According to r2SCAN, an In atom (bonded to 5 O and 1 H; to 5 O without the defect; 1.92 Å from the defect) at an O vacancy holding one H (charge +1; as H on metal; the missing O was bonded to 2 In and 1 Ga; nearest metals Ga at 2.0 Å, In at 2.1 Å, In at 2.7 Å, Ga at 3.0 Å and Zn at 3.3 Å) in low-density amorphous InGaZnO4 (5.53 g/cm³) (remark: such values missed their lab check, which had only other elements; a learned potential made the glass) has a quadrupole coupling constant C_Q of ¹¹⁵In of 195 MHz and a quadrupolar asymmetry parameter η_Q of 0.86.
At the HSE06 on r2SCAN geometries level, an In atom (bonded to 5 O at 2.08 to 2.21 Å) in amorphous InGaZnO_x (In/Ga/Zn molar ratio 10/1/1) (quenched, defect-free, sample ID 4) (remark: such values missed their lab check, which had only other elements; a learned potential made the glass; the sign means little, as η is near 1) shows a quadrupole coupling constant C_Q of ¹¹⁵In of -237 MHz.
At the HSE06 on r2SCAN geometries level, an In atom (bonded to 6 O; 2.67 Å from the defect) at interstitial H (charge -1; as a hydroxyl; nearest metals In at 2.6 Å, In at 2.7 Å, In at 3.0 Å, In at 3.1 Å and In at 3.2 Å) in In2O3 in the amorphous phase (remark: such values missed their lab check, which had only other elements; a learned potential made the glass; it may ionize in a larger cell; metals trap two of the electrons, and in HSE06 such forms are almost never as stable as charge +1; includes a lasting rearrangement of the glass) shows a quadrupole coupling constant C_Q of ¹¹⁵In of -158 MHz.
At the HSE06 on r2SCAN geometries level, an In atom (bonded to 6 O; 3.48 Å from the defect) at an O vacancy holding two H (charge 0; as two H on metals; the missing O was bonded to 2 In and 2 Zn; nearest metals Zn at 1.9 Å, Zn at 2.3 Å, In at 2.4 Å, In at 2.6 Å and Zn at 2.7 Å) in a-In-Zn-O (cation ratio In:Zn = 1:3) (remark: such values missed their lab check, which had only other elements; a learned potential made the glass; includes a lasting rearrangement of the glass; the sign means little, as η is near 1) shows a quadrupole coupling constant C_Q of ¹¹⁵In of -167 MHz.
According to HSE06 on r2SCAN geometries, an In atom (bonded to 5 O; to 6 O without the defect; 3.44 Å from the defect) at interstitial H (charge -1; as H on metal; nearest metals In at 1.9 Å, In at 2.0 Å, Ga at 3.0 Å, In at 3.1 Å and In at 3.4 Å) in amorphous In-Ga oxide (In:Ga = 3:1) (remark: such values missed their lab check, which had only other elements; a learned potential made the glass; usually not the lowest form at this charge; includes a lasting rearrangement of the glass) has a quadrupole coupling constant C_Q of ¹¹⁵In of -308 MHz.
At the HSE06 on r2SCAN geometries level, an In atom (bonded to 5 O; to 6 O without the defect; 2.56 Å from the defect) at an O vacancy holding two H (charge 0; as two H on metals; the missing O was bonded to 4 In; nearest metals In at 2.1 Å, In at 2.2 Å, In at 2.6 Å, In at 2.6 Å and In at 3.3 Å) in amorphous In-Ga-Zn oxide (In:Ga:Zn = 4:2:3) (remark: such values missed their lab check, which had only other elements; a learned potential made the glass; the sign means little, as η is near 1) shows a quadrupole coupling constant C_Q of ¹¹⁵In of -300 MHz.
At the LAK on r2SCAN geometries level, an In atom (bonded to 5 O; to 4 O without the defect; 3.39 Å from the defect) at an O vacancy (charge +2; the missing O was bonded to 1 In, 1 Ga and 2 Zn; nearest metals Zn at 2.6 Å, Zn at 2.9 Å, Ga at 3.1 Å, In at 3.1 Å and In at 3.4 Å) in amorphous InGaZnO_x (In/Ga/Zn molar ratio 3/1/2) (remark: such values missed their lab check, which had only other elements; a learned potential made the glass; includes a lasting rearrangement of the glass) shows a quadrupole coupling constant C_Q of ¹¹⁵In of 274 MHz.
According to LAK on r2SCAN geometries, an In atom (bonded to 5 O; 3.92 Å from the defect) at an O vacancy (charge 0; the missing O was bonded to 1 In, 1 Ga and 1 Zn; nearest metals Ga at 1.5 Å, In at 1.9 Å, Zn at 2.5 Å, Ga at 3.4 Å and Zn at 3.5 Å) in amorphous InGaZnO_x (In/Ga/Zn molar ratio 2/1/1) (remark: such values missed their lab check, which had only other elements; a learned potential made the glass; the sign means little, as η is near 1) has a quadrupole coupling constant C_Q of ¹¹⁵In of 196 MHz.